Formula, Symmetry, Functional, Result
EuYCl4, "C2/c, #15", r²SCAN+rVV10, Eu magnetic moment 6.88 μ_B
CrMn2Rh9, "P4/mmm, #123", r2SCAN, Cr magnetic moment 2.50 μ_B
Y4ScMg, "P4/mmm, #123", r2SCAN, Sc magnetic moment -0.74 μ_B
KRaAmWO6, "F-43m, #216", r2SCAN, Am magnetic moment 5.27 μ_B; W magnetic moment 0.04 μ_B
TlPuSn2Br8, "P2/m, #10", r²SCAN+rVV10, Pu magnetic moment 4.81 μ_B
Fr2TlVF6, "R-3m, #166", r²SCAN+U, V magnetic moment 1.55 μ_B
V2Ni21B6, "Fm-3m, #225", r2SCAN, V magnetic moment 0.20 μ_B
Yb5Si3O12S, "P63/m, #176", r2SCAN, S magnetic moment 0.07 μ_B
Eu3Rh4Pb13, Pm-3n, r2SCAN, Rh magnetic moment -0.02 μ_B
Fe5Si, "P-3m1, #164", r2SCAN, Si magnetic moment -0.10 μ_B
titanium(III) oxyfluoride, "P41212, #92", r²SCAN+U, Ti magnetic moment 0.67 μ_B
Rb2KPuF6, "P21/c, #14", r2SCAN, Pu magnetic moment 4.37 μ_B
Pd6Pt3Cu, "P21/m, #11", r2SCAN, Cu magnetic moment 0.03 μ_B
Ba2MoF8, "C2/m, #12", r²SCAN+U, Mo magnetic moment 1.08 μ_B
Rb2InPuCl6, "P21/c, #14", r²SCAN+rVV10, Pu magnetic moment 4.70 μ_B
Cs2NaCeF6, "Fm-3m, #225", r²SCAN+U, Ce magnetic moment 0.93 μ_B
MnPd5Sn3, "P63/mcm, #193", r2SCAN, Mn magnetic moment 4.05 μ_B
Gd(C2O4)Cl·3H2O, "P21/c, #14", r²SCAN+rVV10, Gd magnetic moment 6.90 μ_B
K4CrO4, "P-1, #2", r²SCAN+U, Cr magnetic moment 1.52 μ_B
Sr3SnN, P63/mmc, r²SCAN+rVV10, Sn magnetic moment 0.29 μ_B
V3O3(PO4), "R3m, #160", r²SCAN+U, V magnetic moment 1.52 μ_B
Ni5Pd4Pt, "P4/mmm, #123", r2SCAN, Pt magnetic moment 0.39 μ_B
Y3MnCo8, "R3m, #160", r2SCAN, Mn magnetic moment 3.96 μ_B
ordered Hf0.25Zr0.75Mn2, "R3m, #160", r2SCAN, Hf magnetic moment -0.17 μ_B
Mg30CrVO32, "P4/mmm, #123", r²SCAN+U, Cr magnetic moment 3.17 μ_B; V magnetic moment -2.23 μ_B
BiPuO4, "I41/amd, #141", r²SCAN+U, Bi magnetic moment -0.04 μ_B; Pu magnetic moment 3.41 μ_B; O magnetic moment -0.15 μ_B
Cs2AgPdO4, Amm2, r2SCAN, Ag magnetic moment 0.03 μ_B; Pd magnetic moment 0.38 μ_B
Zr3FeRh2, "P4/mmm, #123", r2SCAN, Fe magnetic moment 1.91 μ_B; Rh magnetic moment 0.10 μ_B
Pd6PtAu, C2/m, r2SCAN, Pt magnetic moment 0.55 μ_B; Au magnetic moment 0.06 μ_B
Ba3Mg, "P4/mmm, #123", r2SCAN, Mg magnetic moment 0.13 μ_B
MoPt6Al, "P4/mmm, #123", r2SCAN, Mo magnetic moment 0.93 μ_B
Ba3SrPt2O9, "P-3m1, #164", r2SCAN, Pt magnetic moment 0.34 μ_B